Computed values

Crystal, Case, Functional, Remark, Result
amorphous InGaZnO_x (In/Ga/Zn molar ratio 1/1/4), "O atom (bonded to 3 Zn; to 4 Zn without the defect; 3.34 Å from the defect) at an O vacancy with one H 3.4 Å away (charge -1; as H on metal; the missing O was bonded to 1 Ga and 2 Zn; the metals nearest to the vacant site are Zn at 1.6 Å, Zn at 1.7 Å, Zn at 2.1 Å, Zn at 2.2 Å and Zn at 3.3 Å)", DFT (r2SCAN), "not checked against measurements; a learned potential made the glass; it may ionize in a larger cell; metals trap two of the electrons, and in HSE06 such forms are almost never as stable as charge +1; includes a lasting rearrangement of the glass; without the cell's charged background, about 0.2 eV higher per unit of positive charge; with the core hole its sign may differ", initial-state O 1s core-level shift (CLS) from the mean O binding energy in the defect-free film -0.70 eV; defect-induced initial-state shift in the O 1s binding energy of the same atom -0.34 eV
amorphous In-Ga-Zn oxide (In:Ga:Zn = 1:3:6), "O atom (bonded to 2 Ga and 1 Zn; 3.84 Å from the defect) at interstitial H (charge -1; as H on metal; nearest metals Zn at 1.6 Å, Zn at 1.7 Å, Zn at 2.9 Å, Zn at 3.1 Å and Zn at 3.2 Å)", DFT (r2SCAN), "not checked against measurements; a learned potential made the glass; usually not the lowest form at this charge; includes a lasting rearrangement of the glass; without the cell's charged background, about 0.2 eV higher per unit of positive charge; with the core hole its sign may differ", initial-state O 1s core-level shift (CLS) from the mean O binding energy in the defect-free film 0.28 eV; defect-induced initial-state shift in the O 1s binding energy of the same atom 0.05 eV
amorphous InGaZnO_x (In/Ga/Zn molar ratio 2/3/1), "O atom (bonded to 3 In and 1 Ga; to 2 In and 1 Ga without the defect; 2.97 Å from the defect) at an O vacancy holding two H (charge 0; as two H on metals; the missing O was bonded to 2 In and 1 Ga; nearest metals Ga at 1.8 Å, In at 2.1 Å, In at 2.5 Å, Ga at 3.0 Å and Zn at 3.0 Å)", DFT (r2SCAN), not checked against measurements; a learned potential made the glass; with the core hole its sign may differ, initial-state O 1s core-level shift (CLS) from the mean O binding energy in the defect-free film -0.17 eV; defect-induced initial-state shift in the O 1s binding energy of the same atom 0.08 eV
amorphous InGaZnO_x (In/Ga/Zn molar ratio 10/1/1), "O atom (bonded to 3 In and 1 Zn; 3.04 Å from the defect) at an O vacancy holding two H (charge 0; as two H on metals; the missing O was bonded to 3 In and 1 Ga; nearest metals Ga at 1.8 Å, In at 2.3 Å, In at 2.4 Å, In at 2.5 Å and In at 3.6 Å)", DFT (r2SCAN), not checked against measurements; a learned potential made the glass; includes a lasting rearrangement of the glass; with the core hole its sign may differ, initial-state O 1s core-level shift (CLS) from the mean O binding energy in the defect-free film 0.03 eV; defect-induced initial-state shift in the O 1s binding energy of the same atom -0.24 eV
amorphous In-Ga oxide (In:Ga = 1:2), "O atom (bonded to 3 Ga; 2.70 Å from the defect) at an O vacancy (charge 0; the missing O was bonded to 1 In and 2 Ga; nearest metals In at 1.6 Å, Ga at 1.7 Å, Ga at 2.4 Å, Ga at 3.2 Å and Ga at 3.7 Å)", DFT (r2SCAN), not checked against measurements; a learned potential made the glass; with the core hole its sign may differ, initial-state O 1s core-level shift (CLS) from the mean O binding energy in the defect-free film 0.02 eV; defect-induced initial-state shift in the O 1s binding energy of the same atom -0.03 eV
amorphous InGaZnO_x (In/Ga/Zn molar ratio 1/2/1), "O atom (neighbours Ga at 1.88 Å (which has 4 O), Zn at 2.00 Å (4 O), Zn at 2.06 Å (4 O), In at 2.37 Å (7 O)), quenched structure 5, no defects", DFT (r2SCAN), not checked against measurements; a learned potential made the glass, initial-state O 1s core-level shift (CLS) from the mean O binding energy in the defect-free film -0.11 eV
amorphous InGaZnO4 (a-InGaZnO4), "O atom (bonded to 2 In, 1 Ga and 1 Zn; 3.03 Å from the defect) at an O vacancy (charge +2; the missing O was bonded to 2 Ga and 1 Zn; nearest metals Zn at 2.1 Å, Ga at 2.4 Å, Zn at 2.9 Å, Ga at 2.9 Å and In at 3.1 Å)", DFT (r2SCAN), "not checked against measurements; a learned potential made the glass; without the cell's charged background, about 0.2 eV higher per unit of positive charge; with the core hole its sign may differ", initial-state O 1s core-level shift (CLS) from the mean O binding energy in the defect-free film 0.38 eV; defect-induced initial-state shift in the O 1s binding energy of the same atom 0.31 eV
In-Zn-O in the amorphous phase (In:Zn at. ratio 1:2), "O atom (bonded to 1 In and 3 Zn; 3.23 Å from the defect) at interstitial H (charge -1; as H on metal; nearest metals Zn at 1.6 Å, In at 2.2 Å, Zn at 2.4 Å, In at 3.1 Å and Zn at 3.1 Å)", DFT (r2SCAN), "not checked against measurements; a learned potential made the glass; usually not the lowest form at this charge; without the cell's charged background, about 0.2 eV higher per unit of positive charge; with the core hole its sign may differ", initial-state O 1s core-level shift (CLS) from the mean O binding energy in the defect-free film 0.02 eV; defect-induced initial-state shift in the O 1s binding energy of the same atom 0.12 eV
Ga-Zn-O in the amorphous phase (Ga:Zn at. ratio 1:2), "O atom (bonded to 1 Ga and 3 Zn; 3.04 Å from the defect) at interstitial H (charge -1; as H on metal; nearest metals Zn at 1.6 Å, Zn at 1.7 Å, Zn at 2.0 Å, Zn at 2.7 Å and Zn at 3.4 Å)", DFT (r2SCAN), "not checked against measurements; a learned potential made the glass; usually not the lowest form at this charge; without the cell's charged background, about 0.2 eV higher per unit of positive charge; with the core hole its sign may differ", initial-state O 1s core-level shift (CLS) from the mean O binding energy in the defect-free film 0.31 eV; defect-induced initial-state shift in the O 1s binding energy of the same atom 0.13 eV
amorphous In-Ga-Zn oxide (In:Ga:Zn = 3:2:1), "O atom (bonded to 2 In and 2 Zn; 3.90 Å from the defect) at interstitial H (charge +1; as a hydroxyl; nearest metals Ga at 2.4 Å, Zn at 2.7 Å, In at 2.7 Å, Ga at 2.8 Å and In at 3.2 Å)", DFT (r2SCAN), "not checked against measurements; a learned potential made the glass; without the cell's charged background, about 0.2 eV higher per unit of positive charge; with the core hole its sign may differ", initial-state O 1s core-level shift (CLS) from the mean O binding energy in the defect-free film 0.18 eV; defect-induced initial-state shift in the O 1s binding energy of the same atom 0.14 eV
Ga-Zn-O in the amorphous phase (Ga:Zn at. ratio 5:1), "O atom (bonded to 3 Ga; 3.22 Å from the defect) at an O vacancy holding one H (charge -1; as H on metal; the missing O was bonded to 2 Ga and 1 Zn; nearest metals Ga at 1.4 Å, Ga at 1.8 Å, Zn at 2.8 Å, Ga at 3.2 Å and Ga at 3.3 Å)", DFT (r2SCAN), "not checked against measurements; a learned potential made the glass; metals trap two of the electrons; without the cell's charged background, about 0.2 eV higher per unit of positive charge; with the core hole its sign may differ", initial-state O 1s core-level shift (CLS) from the mean O binding energy in the defect-free film -0.23 eV; defect-induced initial-state shift in the O 1s binding energy of the same atom -0.03 eV
In-Zn-O in the amorphous phase (In:Zn at. ratio 5:1), "O atom (bonded to 4 In; to 3 In without the defect; 2.71 Å from the defect) at an O vacancy holding two H (charge 0; as two H on metals; the missing O was bonded to 3 In; nearest metals In at 2.0 Å, In at 2.1 Å, In at 2.2 Å, In at 3.3 Å and Zn at 3.3 Å)", DFT (r2SCAN), not checked against measurements; a learned potential made the glass; with the core hole its sign may differ, initial-state O 1s core-level shift (CLS) from the mean O binding energy in the defect-free film 0.24 eV; defect-induced initial-state shift in the O 1s binding energy of the same atom 0.00 eV